{"compound": "AlN(10-10) surface with every topmost Al capped by one NH2 and every topmost N by one H", "system": "Cl atom (in Cl3Si; bonded to Si; Cl-Si 2.09 Å; one of 2 alike) of the adsorbed product of the step N-H* + SiCl4 → N-SiCl3* + HCl, adsorption density 1.08 nm⁻²", "method": "PBEsol ΔSCF on r2SCAN+rVV10 geometries", "remark": "its lab check passed, but had no case like this; the product may have lower forms", "binding energy E_b of the chlorine 2p3/2 level with respect to the vacuum level of the surface without adsorbates (calibrated to one measured line) [eV]": 203.08}
{"compound": "Si(OH)2F-CH3 + H2O reaction (aqueous, NH3-assisted, Si-C cleavage, low-k OSG cluster model)", "system": "3 additional explicit water molecules, 1 M etchant, associative mechanism", "method": "ωB97M-V/C-PCM//B3LYP-D4", "remark": "this method missed its lab check; the change with temperature is unreliable", "log10 of the Eyring rate constant per bond (s⁻¹) at 80 °C and 1 M etchant": -11.7}
{"compound": "(101) surface of α-cristobalite SiO2 with a single-silanol density of 4.9 nm⁻²", "system": "O atom (in C10H10LaO3; bonded to O and C; one of 2 alike) of the adsorbed product of the step O-La(C5H5)2* + O3 → O-La(C5H5)(C5H5O3)* (earlier: LaCp3 binds at O-H and loses Cp as CpH), adsorption density 0.61 nm⁻²", "method": "r2SCAN on r2SCAN+rVV10 geometries", "remark": "the product may have lower forms", "Bader effective charge of oxygen in the ground state [e]": -0.52, "initial-state ΔBE(O 1s) range across like atoms (max − min) [eV]": 0.25}
{"compound": "hafnium oxide", "system": "Hf knock-on, baddeleyite-type P2_1/c (a < b < c, β = 99°), 7-fold coordinated by O, 192 atoms, T = 0 K, PKA direction ~3° from a bond line, aimed toward the bonded atom, 3° from the direction toward a bonded neighbour, 112° from c, passing 0.2 Å from the O atom 2.0 Å ahead", "method": "r2SCAN molecular dynamics", "largest single-atom E_kin excluding the struck atom, following a recoil of 11.9 eV [eV]": 1.3, "largest single-atom E_kin excluding the struck atom, following a recoil of 17.2 eV [eV]": 2.1, "largest single-atom E_kin excluding the struck atom, following a recoil of 20.6 eV [eV]": 2.5, "largest single-atom E_kin excluding the struck atom, following a recoil of 24.8 eV [eV]": 3.3, "largest single-atom E_kin excluding the struck atom, following a recoil of 29.7 eV [eV]": 4.1, "largest single-atom E_kin excluding the struck atom, following a recoil of 35.7 eV [eV]": 5.2}
{"compound": "amorphous phase of In-Ga-Zn-O with 1:1:2 cation stoichiometry", "system": "In atom (with a share of the trapped electrons; neighbours O at 2.15, 2.15, 2.22 and 2.31 Å; H at 2.37 Å; nearest metal Ga at 2.74 Å; 2.03 Å from the defect) at an O vacancy holding one H (charge -1; as H on metal; the missing O was bonded to 1 In, 1 Ga and 2 Zn; nearest metals In at 2.0 Å, Zn at 2.0 Å, Zn at 2.1 Å, Ga at 2.2 Å and Zn at 3.4 Å)", "method": "DFT-r2SCAN", "remark": "a learned potential made the glass; metals trap two of the electrons, and in HSE06 such forms are almost never as stable as charge +1", "s-electron gain inside the atomic sphere vs. the same atom with no defect": 0.09}
{"compound": "the gas-phase dissociative electron attachment e⁻ + AlMe2(hmds) → AlMe2⁻ + hmds", "system": "hmds: bis(trimethylsilyl)amido", "method": "PBE0-D3(BJ)//ωB97X-D3(BJ)", "remark": "not checked against measurements", "thermochemical threshold at 0 K [eV]": 3.92}
{"compound": "amorphous In-Ga-O with In:Ga = 1:5", "system": "O atom (bonded to 3 Ga at 1.83 to 2.00 Å), quenched structure 3, no defects", "method": "DFT-r2SCAN", "remark": "such values missed their lab check; a learned potential made the glass", "C_Q(¹⁷O) [MHz]": 4.25, "asymmetry parameter of the nuclear quadrupole interaction": 0.24}
{"compound": "ordered In0.25Al0.75P", "space_group": "No. 215", "system": "H substituting for P (HP), ordered phase of the alloy", "method": "DFT-HSE06", "distance between H and its nearest neighbor Al in the +2 charge state [angstrom]": 1.77, "displacement of H from the lattice site in charge state +2 [angstrom]": 0.89, "distance between H and its nearest neighbor Al in the 0 charge state [angstrom]": 1.83, "displacement of H from the lattice site in charge state 0 [angstrom]": 1.31, "distance between H and its nearest neighbor Al in the -1 charge state [angstrom]": 1.70, "displacement of H from the lattice site in charge state -1 [angstrom]": 1.27}
{"compound": "clean RuO2(110) surface", "system": "ordered monolayer of the carboxylic acid C5H10O2 (R-COOH → RCOO* + H*, R = butyl, H* on a surface anion), coverage 3.4 molecules nm⁻², 2 per surface cell", "method": "r2SCAN+rVV10 on rev-vdW-DF2 geometries", "remark": "this kind of calculation missed its lab check; r2SCAN+rVV10's magnetism here may be an artefact; such changes were mostly too negative; without spin, though the layer may be magnetic", "ΔΦ [eV]": -0.67}
{"compound": "molybdenum", "space_group": "No. 229", "system": "adsorbed S* on the (110) facet, surface: vicinal (5 4 -1) (no reconstruction), step-edge direction: [1-11], terrace width: 11.5 Å, coverage: 1 S per 8.1 Å of step, adsorption site: step, coordination: 2 Mo (step edge) + 1 Mo (terrace)", "method": "DFT-PBEsol", "height relative to the unrelaxed step edge [angstrom]": 1.60, "lateral position relative to the bulk-terminated step edge (lower-terrace side positive) [angstrom]": -0.90, "minimum S-Mo distance [angstrom]": 2.41}
{"compound": "adsorbed CH3CH2I on Rh(111) with preadsorbed PF3 at 3.0 per nm²", "system": "supercell area of 1.01 nm²", "method": "rev-vdW-DF2", "remark": "this method missed its lab check on clean surfaces", "energy of adsorption (negative = exothermic) [eV]": -1.43, "ΔE_ads relative to the clean surface (positive = weaker adsorption) [eV]": -0.09}
{"compound": "gas-phase protolysis MoH2(EtCp)2 + N2H4 → MoH2(NH2NH)(EtCp) + EtCpH", "system": "EtCpH: 1-ethylcyclopentadiene", "method": "ωB97M-V//ωB97X-D3(BJ)", "remark": "this method missed its lab check on transition metals' reaction enthalpies", "Δ_rH(298 K) [kJ/mol]": 144.0, "reaction Gibbs free energy (T = 100 °C, p = 1 bar) [kJ/mol]": 132.4, "reaction Gibbs free energy (T = 200 °C, p = 1 bar) [kJ/mol]": 128.7, "reaction Gibbs free energy (T = 300 °C, p = 1 bar) [kJ/mol]": 125.0, "reaction Gibbs free energy (T = 400 °C, p = 1 bar) [kJ/mol]": 121.2}
{"compound": "short-circuited TaN(111)/Hf0.5Zr0.5O2(001)/TaN(111) capacitor with a polar Pca2_1 film and Ta-terminated electrodes", "system": "monodomain ordered-alloy film 8 cation layers thick, rock-salt TaN strained into registry with it, atomically sharp interfaces, cubic fluorite taken as zero polarization, H added to the top interface at 1/2 per outermost cation, P_down state (away from the top electrode)", "method": "PBEsol with a finer k-mesh on r2SCAN+rVV10 geometries", "remark": "not checked against measurements; an electrode reconstructed in the reference capacitor; includes any change in the interface's reconstruction", "H uptake energy of the interface relative to the stoichiometric interface and H2 at 0 K, uncorrected [eV per H added]": -0.77}
{"compound": "amorphous InGaZnO4 with 6.9 OH/nm²", "system": "band of the bend of OH bonded to two Zn (the higher in wavenumber of 2 such; one mode per cell) at the reacting site after the step O-H* + HfCl4 → O-HfCl3* + HCl, 1.2 nm² surface cell", "method": "DFT-PBEsol", "remark": "such values missed their lab check in r2SCAN+rVV10; one small patch, and a learned potential made the glass; the product may have lower forms", "band position (harmonic approximation) [cm^-1]": 829}
{"compound": "interstitial fluorine in amorphous indium zinc oxide (In:Zn = 1:1)", "system": "mean over 4 sites with 1 In + 2 Zn around the defect's anion", "method": "DFT-HSE06", "remark": "a learned potential made the glass; not checked against measurements; a lower hop is often missed; one hop doesn't show how mobile it is", "minimum hopping barrier E_b of F in charge state -1 [eV]": 0.97}
{"compound": "wurtzite ZnO doped with Ga (12.5% of cation sites), charge-compensated by cation vacancies (6.25% of cation sites)", "system": "stress-free, Zn39Ga6O48 SQS supercell, one configuration", "method": "DFT-r2SCAN", "remark": "the same calculation in HSE06 missed its lab check", "calculated bandgap energy (counting any defect levels) [eV]": 1.25}